bare TiN(100) surface, reaction MoO2Cl2 → MoO2Cl* + Cl* at a full inhibitor layer of butanoic acid (bound by nPrCOOH → C4H7O2* + ½ H2; 5.6 per nm²), in-plane cell area 1.78 nm², pressure of the gas 10 Pa / transition-state theory on optB88-vdW//r2SCAN+rVV10 (remark: not checked against measurements; from a constrained structure, not a true saddle; its electronic state is in doubt; the adsorbed precursor is ionized, so this holds only at about one per cell; with estimated vibrations) / Arrhenius E$_a$ of the reaction from the adsorbed state at 400 °C 3.20 eV / base-10 logarithm of the unimolecular rate constant from the adsorbed state in s⁻¹ at 400 °C -13.4
clean Ru(0001) surface, bis(ethylcyclopentadienyl)ruthenium adsorbed on a full inhibitor layer of (tert-butyl)(dimethylamino)dimethylsilane (bound by SiMe2(tBu)(NMe2) → SiC8H20N* + ½ H2; 1.9 per nm²), less one molecule per cell,, in-plane cell area 1.57 nm² / transition-state theory on r2SCAN+rVV10 (remark: not checked against measurements; the inhibitors move aside, over an unknown barrier; with estimated vibrations) / Arrhenius activation energy E$_a$,des for desorption of the intact molecule, T = 250 °C 2.03 eV / log10 A (s⁻¹), molecular desorption, 250 °C 18.5 / log10 of the molecular desorption rate constant in s⁻¹ at 150 °C -5.7 / log10 of the molecular desorption rate constant in s⁻¹ at 250 °C -1.0 / log10 of the molecular desorption rate constant in s⁻¹ at 350 °C 2.1
bare W(110), full inhibitor layer of (dimethylamino)dimethyl(3,3,3-trifluoropropyl)silane (bound by SiMe2(C2H4CF3)(NMe2) → SiC6H13NF3* + CH3*), 1.48 nm² cell, 1.3 molecules per nm² / optB88-vdW//r2SCAN+rVV10 (remark: r2SCAN+rVV10 missed its lab check on layers' densities and losses; this form may be reached only by further steps) / mean reaction energy per molecule -2.38 eV
a-SiO$_2$ with an OH site density of 4.1 sites/nm², HfCl4 adsorbed on a full inhibitor layer of benzoic acid (bound by PhCOOH + OH* → C7H5O2* + H2O; 3.4 per nm²), in-plane cell area 1.45 nm² / optB88-vdW//r2SCAN+rVV10 (remark: not checked against measurements; one patch of a glass that a learned potential made; the slab has a lower form) / molecular adsorption energy (negative if bound) -1.05 eV
amorphous HfO2 with 6.7 OH per nm², reaction O-[C2H6ClSi]* + Hf(NMe2)4 → O-Hf(NMe2)3* + [C2H6ClSi]NMe2 (Hf(NMe2)4 = tetrakis(dimethylamido)hafnium) at a full inhibitor layer of dichlorodimethylsilane (bound by SiMe2Cl2 + H* → SiC2H6Cl* + HCl; 3.3 per nm²), less one molecule per cell,, 1.19 nm² cell, gas at 10 Pa / transition-state theory on r2SCAN+rVV10 (remark: not checked against measurements; an unconfirmed saddle; one patch of a glass that a learned potential made; with estimated vibrations) / log₁₀ of the Arrhenius prefactor for the surface reaction starting from the adsorbed state, in s⁻¹, at 250 °C 8.7 / base-10 logarithm of the unimolecular rate constant from the adsorbed state in s⁻¹ at 250 °C -7.9
bare C54-TiSi2(001), reaction C4H9S* → C4H9* + S* at a full inhibitor layer of butanethiol (bound by BuSH → C4H9S* + H*; 5.1 per nm²), 1.57 nm² cell / transition-state theory on optB88-vdW//r2SCAN+rVV10 (remark: r2SCAN+rVV10 missed its lab check on layers' densities and losses; the products may lie far above their lowest places; the slab has a lower form; with estimated vibrations) / base-10 logarithm of the reverse rate coefficient in s⁻¹ at 250 °C 9.0
bare Pt(111), reaction C4H7O* + H2 → butanal + H* at a full inhibitor layer of butanal (bound by butanal → C4H7O* + ½ H2; 5.4 per nm²), 1.67 nm² cell, gas at 10 Pa / transition-state theory on optB88-vdW//r2SCAN+rVV10 (remark: r2SCAN+rVV10 missed its lab check on layers' densities and losses; a barrierless path may exist; a higher saddle may lie on the way; an unconfirmed saddle) / log10 of the reactive sticking probability at 250 °C -9.4
a-Al$_2$O$_3$ with an OH site density of 7.2 sites/nm², MoO2Cl2 adsorbed on a full inhibitor layer of octylphosphonic acid (bound by OctPO3H2 → OctPO3H2*; 4.5 per nm²), less one molecule per cell,, in-plane cell area 1.11 nm² / HSE06-D3(BJ)//r2SCAN+rVV10 (remark: not checked against measurements; includes a rearrangement of the surface; one patch of a glass that a learned potential made; the reference layer relaxed to a lower form; the slab has a lower form) / molecular adsorption energy (negative if bound) -0.92 eV